Simulation summary

Pb on the Al site (Pb_Al) in Ga₂AlSb₃ (P31m, #157) (1 in every 6 substituted) was studied in N12, where its calculated highest occupied to lowest unoccupied eigenvalue gap equals 0.000 eV.

Ni on the Rh site (Ni_Rh) in NaRhSe₂ (R3̄m, #166) (1 in every 7 substituted) was studied in DFT-LDA, where its calculated highest occupied to lowest unoccupied eigenvalue gap equals 0.000 eV.

Within HSE, neutral interstitial In (Inᵢ) in In₅Al₂PAs₆ (I4̄m2, #119) (supercell size: 28 atoms) is found to have a calculated highest occupied to lowest unoccupied eigenvalue gap of 0.000 eV.

Mn on the Al site (Mn_Al) (13-fold site) in Fe₃Al₂Si₃ (P1̄, #2) (1 in every 8 substituted) was studied in r²SCAN (remark: doubtful), where its calculated highest occupied to lowest unoccupied eigenvalue gap equals 0.000 eV.

Neutral O at an interstitial site (Oᵢ) in Pb₄SnS₄Se (C2/m, #12) (supercell size: 30 atoms) was studied in GGA-PBEsol, where its calculated highest occupied to lowest unoccupied eigenvalue gap equals 0.000 eV.

A neutral N vacancy (site 3 of 3) in K2FeCuC6N6 (P-1) (32-atom cell) was studied in HSE, where its calculated highest occupied to lowest unoccupied eigenvalue gap equals 1.320 eV, its net spin magnetization integrated over the cell equals 1 μB and its highest spin moment of any atom equals 0.780 μB.

Within GGA-PBEsol, a neutral Sn-on-Si antisite (site 1 of 3) in Sn4Si3Ge5 (P3m1) (36-atom cell) is found to have a calculated highest occupied to lowest unoccupied eigenvalue gap of 0.000 eV.

Cd on the Ag site (Cd_Ag) (site 2 of 2) in Ag₂CuPTe₄ (I4̄, #82) (1 in every 8 substituted) was studied in r²SCAN+D3(BJ), where its calculated highest occupied to lowest unoccupied eigenvalue gap equals 0.000 eV.

Within GGA-PBEsol, Pt on the Zr site (Pt_Zr) in Th3P4-type Zr₃N₄ (1 in every 12 substituted) is found to have a calculated highest occupied to lowest unoccupied eigenvalue gap of 0.169 eV.

Within r²SCAN+SOC, vanadium on the Nb site in NbRhCuIn (F4̄3m, #216) (1 in every 8 substituted) is found to have a calculated highest occupied to lowest unoccupied eigenvalue gap of 0.051 eV.

Cu on the Cd site (Cu_Cd) in CdInGaO₄ (Cm, #8) (1 in every 4 substituted) was studied in PBEsol+D3(BJ), where its calculated highest occupied to lowest unoccupied eigenvalue gap equals 0.000 eV.

Within r²SCAN+D3(BJ), neutral interstitial Hf (Hfᵢ) in Hf₅S₆Se₂Te₂ (Cm, #8) (supercell size: 30 atoms) is found to have a calculated highest occupied to lowest unoccupied eigenvalue gap of 0.000 eV.

Co substituting for Se (site 2 of 3) in ZrSe3 (P21/m) (1 in 24) was studied in HSE, where its calculated highest occupied to lowest unoccupied eigenvalue gap equals 0.000 eV, its net spin magnetization integrated over the cell equals 3 μB and its highest spin moment of any atom equals 1.949 μB.

Within GGA-PBEsol, neutral antisite Sb on the As sublattice (Sb_As) (site 1 of 2) in Ga₄PAs₂Sb (Pm, #6) (supercell size: 32 atoms) is found to have a calculated highest occupied to lowest unoccupied eigenvalue gap of 0.000 eV.

S substituting for I (site 1 of 2) in Ba4PbSeI2 (P2/m) (1 in 8) was studied in HSE, where its calculated highest occupied to lowest unoccupied eigenvalue gap equals 0.000 eV.

W on the Fe site (W_Fe) (site 1 of 2) in orthorhombic FeSi₂ (W doping level: 6.25%) was studied in r²SCAN+rVV10+SOC, where its calculated highest occupied to lowest unoccupied eigenvalue gap equals 0.389 eV.

Within OFR2, Si substituting for Sb (site 1 of 3) in Ga7P4Sb3 (Cm) (1 in 9) is found to have a calculated highest occupied to lowest unoccupied eigenvalue gap of 0.000 eV.

Al substituting for In (site 4 of 6) in In6GaAs2Sb5 (R3m) (4.17% Al) was studied in r²SCAN, where its calculated highest occupied to lowest unoccupied eigenvalue gap equals 0.000 eV.

Within r²SCAN0, a neutral F vacancy defect (Vac_F) in Rb₂OsO₂F₄ (C2/m, #12) (supercell size: 36 atoms) is found to have a calculated highest occupied to lowest unoccupied eigenvalue gap of 2.276 eV, a net spin magnetization integrated over the cell of 1 μB and a highest spin moment of any atom of 0.442 μB.

Within GGA-PBEsol, mcbirneyite (Cu₃V₂O₈) is found to have a calculated highest occupied to lowest unoccupied eigenvalue gap of 0.000 eV.

Cl on the Se site (Cl_Se) (site 2 of 3) in InGa₃TeSe₃ (P3m1, #156) (1 in every 12 substituted) was studied in DSH, where its calculated highest occupied to lowest unoccupied eigenvalue gap equals 0.000 eV.

Neutral antisite Sn on the Zn sublattice (Sn_Zn) (site 2 of 3) in CdZn₃SnO₆ (R3m, #160) (supercell size: 33 atoms) was studied in GGA-PBEsol, where its calculated highest occupied to lowest unoccupied eigenvalue gap equals 0.000 eV.

Within vdW-DF3-opt1, Zn on the Hg site (Zn_Hg) (next to 4 Te) in Cd₂HgSeTe₂ (P3m1, #156) (Zn doping level: 12.5%) is found to have a calculated highest occupied to lowest unoccupied eigenvalue gap of 0.000 eV.

Ti on the Ta site (Ti_Ta) in CuTa₂O₆ (Imm2, #44) (1 in every 8 substituted) was studied in r²SCAN, where its calculated highest occupied to lowest unoccupied eigenvalue gap equals 0.500 eV.